Calculations on C4H8CuN2O4 (P2_1/c, #14) (pressurized to 6 GPa) with HSE06+D3 yield a ρ_calc of 2.659 g/cm³, a mean NN distance of 1.162 Å, a smallest first-neighbour distance of nitrogen of 1.016 Å, a longest N–neighbour distance in the first coordination sphere of 1.017 Å and a relative volume variation of -15.84 %.
With r2SCAN+rVV10, we obtain for In4SnS7 (P-3m1, #164) a ρ_calc of 4.891 g/cm³, a mean NN distance of 2.627 Å, a cell length a of 3.842 Å, a length of lattice vector c of 21.31 Å and an average distance from the S site to the atoms in its nearest-neighbour shell of 2.712 Å.
With r2SCAN, we obtain for Hf3V4N7 (C2/m) a ρ_calc of 9.736 g/cm³, a mean NN distance of 2.066 Å, a cell length a of 10.03 Å, a unit-cell edge length b of 3.037 Å, a length of lattice vector c of 9.403 Å and a cell angle beta (conventional cell) of 93.83 degrees.
With r2SCAN, we obtain for MgRaPH (P3m1, #156) a ρ_calc of 5.126 g/cm³, a mean NN distance of 2.264 Å, a cell length a of 4.463 Å, a length of lattice vector c of 5.302 Å and a mean bond length between the P site and its 3 nearest neighbours of 2.609 Å.
Calculations on Mg5Eu (C2/m, #12) with PBEsol yield a ρ_calc of 3.022 g/cm³, a mean NN distance of 3.095 Å, a cell length a of 12.35 Å, a unit-cell edge length b of 3.395 Å, a length of lattice vector c of 7.562 Å and a cell angle beta (conventional cell) of 108.5 degrees. Measurements on Mg5Eu (P63/mmc) find a density of 2.7 g/cm³ (X-ray density, X-ray diffraction).
With PBEsol, we obtain for Bi2NaS3F (P2_1/m, #11) a ρ_calc of 5.890 g/cm³, a mean NN distance of 2.639 Å, a cell length a of 6.935 Å, a unit-cell edge length b of 4.014 Å, a length of lattice vector c of 11.63 Å and a cell angle beta (conventional cell) of 104.3 degrees.
With r2SCAN, we obtain for Pd2ZrLaGe2 (P-3m1, #164) a ρ_calc of 8.072 g/cm³, a mean NN distance of 2.716 Å, a cell length a of 4.385 Å, a length of lattice vector c of 7.268 Å and a mean bond length between the Pd site and its 7 nearest neighbours of 2.732 Å.
Calculations on VTiO4 (Pmc2_1, #26) with PBEsol yield a ρ_calc of 4.149 g/cm³, a mean NN distance of 1.850 Å, a cell length a of 2.892 Å, a unit-cell edge length b of 4.862 Å, a length of lattice vector c of 9.270 Å and a mean bond length between the Ti site and its 6 nearest neighbours of 1.956 Å.
With r2SCAN, we obtain for Ta8V (I4/mmm, #139) a ρ_calc of 15.73 g/cm³, a mean NN distance of 2.802 Å, a cell length a of 9.828 Å, a length of lattice vector c of 3.275 Å and a mean bond length between the Ta site and its 8 nearest neighbours of 2.844 Å.
With r2SCAN, we obtain for Y2SrH8 (P4/mmm, #123) a ρ_calc of 2.801 g/cm³, a mean NN distance of 2.252 Å, a cell length a of 5.274 Å, a length of lattice vector c of 5.830 Å and a mean bond length between the H site and its 8 nearest neighbours of 2.491 Å.
Calculations on TiRaLi2Se4 (I-42m, #121) with PBEsol yield a ρ_calc of 4.779 g/cm³, a mean NN distance of 2.568 Å, a cell length a of 7.012 Å, a length of lattice vector c of 8.532 Å and a mean bond length between the Ti site and its 4 nearest neighbours of 2.386 Å.
Calculations on BSiAsN4 (R3, #146) with HSE06 yield a ρ_calc of 3.143 g/cm³, a mean NN distance of 1.523 Å, a cell length a of 4.689 Å, a length of lattice vector c of 14.14 Å and a mean bond length between the As site and its 4 nearest neighbours of 1.769 Å.
Calculations on Si6H12N3OP (R3m) with HSE06+D3 yield a ρ_calc of 1.502 g/cm³, a mean NN distance of 1.514 Å, a cell length a of 11.01 Å, a length of lattice vector c of 8.518 Å and a mean bond length between the Si site and its 2 nearest neighbours of 1.478 Å.
With r2SCAN, we obtain for AgFe8 (I4/mmm, #139) a ρ_calc of 8.206 g/cm³, a mean NN distance of 2.456 Å, a cell length a of 8.679 Å, a length of lattice vector c of 2.980 Å and a mean bond length between the Ag site and its 8 nearest neighbours of 2.615 Å.
Calculations on TiBaP2 (Cmcm, #63) with r2SCAN yield a ρ_calc of 4.196 g/cm³, a mean NN distance of 2.587 Å, a cell length a of 4.333 Å, a unit-cell edge length b of 18.10 Å, a length of lattice vector c of 4.987 Å and an average distance from the P site to the atoms in its nearest-neighbour shell of 2.451 Å.
With PBEsol, we obtain for inverse Heusler CoMn2Ge (F-43m, #216) (uniaxial [110] strain of +3.6%) (remark: doubtful) a ρ_calc of 8.768 g/cm³, a mean NN distance of 2.427 Å, a smallest first-neighbour distance of manganese of 2.425 Å, a longest Mn–neighbour distance in the first coordination sphere of 2.493 Å and a mean transverse normal strain of -0.990 %.
With r2SCAN, we obtain for Mg2Ru2Ga3 (C2/m) a ρ_calc of 6.711 g/cm³, a mean NN distance of 2.576 Å, a cell length a of 9.447 Å, a unit-cell edge length b of 3.808 Å, a length of lattice vector c of 6.664 Å and a cell angle beta (conventional cell) of 108.3 degrees.
With PBEsol, we obtain for Sn2Au3Co3 (P-4m2, #115) (remark: doubtful) a ρ_calc of 13.78 g/cm³, a mean NN distance of 2.678 Å, a cell length a of 4.090 Å, a length of lattice vector c of 7.241 Å and a mean bond length between the Au site and its 12 nearest neighbours of 2.806 Å.
Calculations on AuSrAs (P6_3/mmc, #194) with r2SCAN yield a ρ_calc of 8.019 g/cm³, a mean NN distance of 2.846 Å, a cell length a of 4.487 Å, a length of lattice vector c of 8.538 Å and a mean bond length between the Au site and its 3 nearest neighbours of 2.591 Å.
Calculations on NaUN4 (R-3m) with PBEsol yield a ρ_calc of 6.788 g/cm³, a mean NN distance of 2.093 Å, a cell length a of 3.863 Å and an average distance from the N site to the atoms in its nearest-neighbour shell of 2.178 Å.
With r2SCAN, we obtain for MgGeTe2 (P4/mmm, #123) a ρ_calc of 5.525 g/cm³, a mean NN distance of 2.979 Å, a cell length a of 4.213 Å, a length of lattice vector c of 5.964 Å and a mean bond length between the Mg site and its 6 nearest neighbours of 2.980 Å.
With PBEsol, we obtain for lanthanum (Im-3m, #229) a ρ_calc of 6.630 g/cm³, a mean NN distance of 3.562 Å, a cell length a of 4.113 Å and a mean bond length between the La site and its 8 nearest neighbours of 3.562 Å. When it is measured, the density is 5.97 g/cm³ (γ, higher allotrope, not at 20 C) and a = 4.26 Å (γ, bcc, above 865 C).
With r2SCAN, we obtain for ordered Ga1.5Al1.5N2As (P3m1, #156) a ρ_calc of 4.851 g/cm³, a mean NN distance of 2.023 Å, a cell length a of 3.382 Å, a length of lattice vector c of 17.14 Å and a mean bond length between the As site and its 4 nearest neighbours of 2.342 Å.
Calculations on Pt6Te5S (R32, #155) with PBEsol yield a ρ_calc of 12.36 g/cm³, a mean NN distance of 2.725 Å, a cell length a of 7.192 Å, a length of lattice vector c of 16.57 Å and a mean bond length between the Pt site and its 8 nearest neighbours of 2.766 Å.
With r2SCAN, we obtain for LiBGeS4 (I-4) (I-4 order with 78% unlike pairs) a ρ_calc of 2.782 g/cm³, a mean NN distance of 2.036 Å, a cell length a of 5.463 Å and a length of lattice vector c of 26.23 Å.
With HSE06, we obtain for TlNaCsPO4 (I-4, #82) a ρ_calc of 5.266 g/cm³, a mean NN distance of 1.998 Å, a cell length a of 6.341 Å, a length of lattice vector c of 7.140 Å and a mean bond length between the Cs site and its 4 nearest neighbours of 3.026 Å.
Calculations on AlIrO4 (P-42_1m, #113) with r2SCAN yield a ρ_calc of 7.986 g/cm³ and a mean NN distance of 1.899 Å.
With r2SCAN, we obtain for PtPd7Re (Imm2, #44) a ρ_calc of 13.97 g/cm³, a mean NN distance of 2.679 Å, a cell length a of 3.921 Å, a unit-cell edge length b of 8.260 Å, a length of lattice vector c of 8.266 Å and a mean bond length between the Re site and its 12 nearest neighbours of 2.714 Å.
Calculations on CuAuY2 (Fm-3m, #225) with PBEsol yield a ρ_calc of 8.526 g/cm³, a mean NN distance of 3.027 Å, a cell length a of 6.990 Å and a mean bond length between the Cu site and its 8 nearest neighbours of 3.027 Å.
Calculations on Au8Fe (I4/mmm, #139) with PBEsol yield a ρ_calc of 18.19 g/cm³, a mean NN distance of 2.811 Å, a cell length a of 8.688 Å, a length of lattice vector c of 3.945 Å and a mean bond length between the Fe site and its 12 nearest neighbours of 2.819 Å.
Calculations on In2Cu2NiRhZr2 (P-4m2, #115) with r2SCAN yield a ρ_calc of 8.926 g/cm³, a mean NN distance of 2.753 Å, a cell length a of 4.512 Å, a length of lattice vector c of 6.405 Å and a mean bond length between the Rh site and its 8 nearest neighbours of 2.786 Å.
Calculations on Ta2Co3NiSi6 (R3m) with r2SCAN yield a ρ_calc of 7.676 g/cm³, a mean NN distance of 2.314 Å, a cell length a of 3.831 Å, a length of lattice vector c of 39.11 Å and a mean bond length between the Ta site and its 10 nearest neighbours of 2.740 Å.